| Crystal | Symmetry | System | Theory | Remark | Distance between B and its nearest neighbor S in the +1 charge state [Å] | B dopant offset from the lattice site at q = +1 [Å] | Distance between B and its nearest neighbor Ge in the -1 charge state [Å] | B dopant offset from the lattice site at q = -1 [Å] | Distance between B and its nearest neighbor Ge in the -3 charge state [Å] | B dopant offset from the lattice site at q = -3 [Å] |
|---|---|---|---|---|---|---|---|---|---|---|
| Ge₄SeS₃ | P-1 | B incorporated on the Se sublattice, alloy with an ordered atomic arrangement | DD-RSH-CAM | this charge state isn't settled | 1.83 | 2.15 | 2.04 | 0.40 | 2.10 | 0.19 |